Calculated properties

InGaZnO4 (amorphous, low density, 4.75 g/cm³), O atom (bonded to 2 In and 1 Zn; 3.74 Å from the defect) at interstitial H (charge +1; as a hydroxyl; nearest metals Ga at 2.4 Å, In at 2.7 Å, Zn at 2.9 Å, In at 2.9 Å and Zn at 3.2 Å)
functional: DFT (r2SCAN)
remark: not checked against measurements; a learned potential made the glass; without the cell's charged background, about 0.2 eV higher per unit of positive charge; with the core hole its sign may differ
initial-state O 1s core-level shift (CLS) from the mean O binding energy in the defect-free film: 0.39 eV
defect-induced initial-state shift in the O 1s binding energy of the same atom: 0.29 eV